{"formula": "4H-SiC", "case": "C–Mg defect pair (CSi–MgSi), on the hexagonal site of Si and the quasi-cubic site of Si, net spin 3 μB at charge +1 and 2 μB at charge 0", "xc": "HISS + one-dimensional multiphonon theory with HSE06 coupling", "remark": "the spin is unsure; such values missed their lab check badly, and real capture can be far faster", "direct NMP hole capture cross section, 300 K, charge state 0 [cm²]": 3e-15}